First-principles data

Calculations on YNiCu₃ (space group No. 63) with r2SCAN meta-GGA yield a L* of 79, a CIE a* of 1, a yellowness (b*) of 3 and a colour coordinate C* (CIELAB) of 3.